Simulation summary

Crystal	Symmetry	Case	expt.	Theory	Remark	Calculated E_gap [eV]
ordered ZnSe₀.₂₅Te₀.₇₅	P3m1, trigonal	-	-	GW (G0W0 from PBE)	-	1.3
B4 magnesium oxide	-	-	MgO (phase not stated): band gap 7.8 eV (bulk value, approximate)	HSE03	-	4.7
CaMgH₄	P4/mmm, tetragonal	-	-	r2SCAN	-	0.0
BiInSe₃	-	free-standing 2D crystal	-	SCAN	-	1.3
Pb₂SnSeTe₂	Imm2, orthorhombic	+1.6% (010) biaxial strain	-	PBEsol0	-	1.2
Ti2N2O	Cmc21	-	-	B3LYP	-	3.6
ordered Cs₀.₅K₀.₅Br	R3̄m, rhombohedral	at a pressure of 2 GPa	-	PBE	-	4.5
Fe₄CoNi	Amm2, orthorhombic	-	-	PBEsol	-	0.0
Zn2NbAsO7	C2/m	-	-	HSE06	-	4.8
CaZn₂P₂	P3̄m1, trigonal	-0.75% (112̄0) biaxial strain	-	PBE+D3	-	0.7
ordered Mg₀.₅Zn₀.₅Se	P4̄m2, tetragonal	-	-	HSE06@PBE	-	2.7
MoS3	-	sheet, +1.5% uniaxial strain along a shortest lattice vector	-	HSE06	doubtful: the cells may differ in a second way, such as a distortion that only some of them made, so their differences needn't come from the stated change	1.9